Simulation summary

DFT (LDA) gives wz-Al0.67Sc0.33N with Ti and compensating vacancies on 6.25% and 2.08% of the cation lattice sites, respectively (stress-free, one quasi-random Al28Sc16Ti3N48 cell, single domain) (remark: the same calculation in r2SCAN+rVV10 missed its lab check) a piezoelectric coefficient d33 of 76.2 pm/V, a piezoelectric coefficient d31 of -25.0 pm/V, a piezoelectric coefficient d15 of -1.2 pm/V and a piezoelectric strain coefficient d33,f of a laterally clamped film, along c of 26.23 pm/V.
rev-vdW-DF2 gives SiF* → F* + Si* on Mo(111) (remark: this method missed its lab check) an ETS − EIS, with the adsorbed reactant as initial state of 0.12 eV.
r2SCAN+rVV10 gives the reaction Sc(acac)3* + 3 H* (on O) → Sc vacancy holding 3 H + Sc(acac)3(g) at a top Sc atom (originally bonded to 5 O) on bare bixbyite Sc2O3(111) (1.67 nm² cell) (remark: not checked against measurements; a state may be metastable; the last uptake includes an O atom's return to its site) a desorption energy (E_des) of the etch product of 3.45 eV.
CCSD(T)//ωB97X-D3(BJ) gives gaseous YF2 (name: yttrium difluoride) an adiabatic ionisation energy of 6.50 eV.